Calculated properties

With r2SCAN+rVV10, we obtain for Nb_5 cluster adsorbed on Cu(100) (unreacted with the surface) (remark: this method missed its lab check) an energy change on going from the flat-lying to the heaped or upright form of 0.21 eV.
With r2SCAN+rVV10, we obtain for Sb_5 on ML 1T-PtSe$_2$ (unreacted with the surface) (remark: this method missed its lab check; the flat form isn't level) an energy change on going from the flat-lying to the heaped or upright form of -1.01 eV.
With DFT-PBEsol, we obtain for Nb_4 on clean β-Mo$_2$N(001) (unreacted with the surface) (remark: the same calculation in r2SCAN+rVV10 missed its lab check) an energy change on going from the flat-lying to the heaped or upright form of 2.36 eV.
With r2SCAN+rVV10, we obtain for Mn_4 cluster on the clean TaC(100) surface (unreacted with the surface) (remark: this method missed its lab check) an energy change on going from the flat-lying to the heaped or upright form of 1.81 eV.
With r2SCAN+rVV10, we obtain for Pd_5 cluster on the clean RuAl(110) surface (unreacted with the surface) (remark: this method missed its lab check; the program warned about an electronic state; the slab's magnetism may be an artefact) an energy change on going from the flat-lying to the heaped or upright form of 1.69 eV.
Calculations on a 3-atom Re cluster on bare W-terminated WC(0001) (unreacted with the surface) with DFT-PBEsol (remark: the same calculation in r2SCAN+rVV10 missed its lab check) yield an energy change on going from the flat-lying to the heaped or upright form of 3.17 eV.
Calculations on a 4-atom Mg cluster adsorbed on Si(111) whose top Si atoms each carry one CH$_3$ (unreacted with the surface) with DFT-PBEsol (remark: the same calculation in r2SCAN+rVV10 missed its lab check) yield an energy change on going from the flat-lying to the heaped or upright form of -0.63 eV.
With rev-vdW-DF2, we obtain for W_5/h-La$_2$O$_3$(0001) (bare) (unreacted with the surface) (remark: the same calculation in r2SCAN+rVV10 missed its lab check; the flat form isn't level) an energy change on going from the flat-lying to the heaped or upright form of -0.61 eV.
Calculations on a 6-atom Mo cluster on bare monoclinic ZrO2(-111) (unreacted with the surface) with rev-vdW-DF2 (remark: the same calculation in r2SCAN+rVV10 missed its lab check) yield an energy change on going from the flat-lying to the heaped or upright form of -1.18 eV.
Calculations on Fe_5 cluster on the clean RuO$_2$(110) surface (unreacted with the surface) with DFT-PBEsol (remark: the same calculation in r2SCAN+rVV10 missed its lab check; rests on an intact structure that is metastable against reacting with the surface; the slab's magnetism may be an artefact) yield an energy change on going from the flat-lying to the heaped or upright form of -0.23 eV.
Calculations on a 3-atom Ag cluster on β-Si$_3$N$_4$(10$\bar{1}$0) with 4.5 NH$_2$ and 4.5 NH per nm² (unreacted with the surface) with rev-vdW-DF2 (remark: the same calculation in r2SCAN+rVV10 missed its lab check; may include a change of the surface itself) yield an energy change on going from the flat-lying to the heaped or upright form of 0.56 eV.
With DFT-PBEsol, we obtain for a 6-atom niobium nucleus on the graphene surface (unreacted with the surface) (remark: the same calculation in r2SCAN+rVV10 missed its lab check) an energy change on going from the flat-lying to the heaped or upright form of -2.37 eV.
Calculations on Mg_5 on ML 1T-HfS$_2$ (unreacted with the surface) with rev-vdW-DF2 (remark: the same calculation in r2SCAN+rVV10 missed its lab check; the flat form isn't level) yield an energy change on going from the flat-lying to the heaped or upright form of -0.27 eV.
Calculations on a cluster of 4 Mg atoms on the bare monoclinic HfO$_2$($\bar{1}$11) surface (unreacted with the surface) with rev-vdW-DF2 (remark: the same calculation in r2SCAN+rVV10 missed its lab check; the flat form isn't level) yield an energy change on going from the flat-lying to the heaped or upright form of 0.33 eV.
Calculations on Mn_5 cluster supported on a MoSe$_2$ monolayer (unreacted with the surface) with r2SCAN+rVV10 (remark: this method missed its lab check; rests on an intact structure that is metastable against reacting with the surface; the program warned about an electronic state; its magnetic state differs between methods) yield an energy change on going from the flat-lying to the heaped or upright form of -0.40 eV.
Calculations on a 2-atom Rh cluster on α-cristobalite SiO2(101) with 4.9 NH2 per nm² (unreacted with the surface) with DFT-PBEsol (remark: the same calculation in r2SCAN+rVV10 missed its lab check; may include a change of the surface itself; an atom lies within the surface; the surface is metastable, as it has a lower form) yield an energy change on going from the flat-lying to the heaped or upright form of 1.55 eV.
Calculations on a cluster of 4 Ru atoms on the bare monoclinic WO$_3$(001) surface (unreacted with the surface) with r2SCAN+rVV10 (remark: this method missed its lab check; the flat form isn't level) yield an energy change on going from the flat-lying to the heaped or upright form of 1.03 eV.
With r2SCAN+rVV10, we obtain for Zn_5 cluster on the clean GaAs(110) surface (unreacted with the surface) (remark: this method missed its lab check; the flat form isn't level) an energy change on going from the flat-lying to the heaped or upright form of 0.13 eV.
Calculations on a 6-atom Fe cluster on monolayer WS2 (unreacted with the surface) with HSE06+D3(BJ)//r2SCAN+rVV10 (remark: the same calculation in r2SCAN+rVV10 missed its lab check; the flat form isn't level) yield an energy change on going from the flat-lying to the heaped or upright form of -0.92 eV.
Calculations on Pt_6 cluster supported on a MoTe$_2$ monolayer (unreacted with the surface) with HSE06+D3(BJ)//r2SCAN+rVV10 (remark: the same calculation in r2SCAN+rVV10 missed its lab check; rests on an intact structure that is metastable against reacting with the surface; the program warned about an electronic state; the flat form isn't level) yield an energy change on going from the flat-lying to the heaped or upright form of -0.25 eV.
Calculations on 4-atom In cluster on a free-standing MoS$_2$ monolayer with 1/16 of the top-layer S atoms removed (unreacted with the surface) with DFT-PBEsol (remark: the same calculation in r2SCAN+rVV10 missed its lab check; the flat form isn't level) yield an energy change on going from the flat-lying to the heaped or upright form of 0.21 eV.
With RPBE, we obtain for Mg_3 adsorbed on C54-phase TiSi$_2$(001), clean surface (unreacted with the surface) (remark: the same calculation in r2SCAN+rVV10 missed its lab check; rests on an intact structure that is metastable against reacting with the surface; the thin slab distorts; the surface is metastable, as it has a lower form) an energy change on going from the flat-lying to the heaped or upright form of 1.15 eV.
Calculations on supported Fe_6 on the bare CoSi$_2$(111) surface terminated by the Si-Co-Si trilayer (unreacted with the surface) with RPBE (remark: the same calculation in r2SCAN+rVV10 missed its lab check; the flat form isn't level) yield an energy change on going from the flat-lying to the heaped or upright form of 0.87 eV.
With RPBE, we obtain for Re_6 cluster adsorbed on Ir(111) (unreacted with the surface) (remark: the same calculation in r2SCAN+rVV10 missed its lab check) an energy change on going from the flat-lying to the heaped or upright form of 0.63 eV.
With r2SCAN+rVV10, we obtain for Pd_5 cluster on the clean TiC(100) surface (unreacted with the surface) (remark: this method missed its lab check) an energy change on going from the flat-lying to the heaped or upright form of 0.21 eV.
With HSE06+D3(BJ)//r2SCAN+rVV10, we obtain for Zn_2 on clean rutile TiO$_2$(110) (unreacted with the surface) (remark: the same calculation in r2SCAN+rVV10 missed its lab check; the program warned about an electronic state; depends on the slab's thickness) an energy change on going from the flat-lying to the heaped or upright form of 0.47 eV.
With RPBE, we obtain for Mn_5 cluster adsorbed on Ta(110) (unreacted with the surface) (remark: the same calculation in r2SCAN+rVV10 missed its lab check; its magnetic state differs between methods) an energy change on going from the flat-lying to the heaped or upright form of 1.00 eV.
With r2SCAN+rVV10, we obtain for Fe_5 cluster on the clean ZrN(100) surface (unreacted with the surface) (remark: this method missed its lab check; its magnetic state differs between methods; the flat form isn't level) an energy change on going from the flat-lying to the heaped or upright form of -0.59 eV.
Calculations on a supported Zn_6 cluster on SiC(0001) (4H polytype, one terminal H on every top Si site) (unreacted with the surface) with DFT-PBEsol (remark: the same calculation in r2SCAN+rVV10 missed its lab check; a larger cell may hold a lower, longer shape) yield an energy change on going from the flat-lying to the heaped or upright form of -0.01 eV.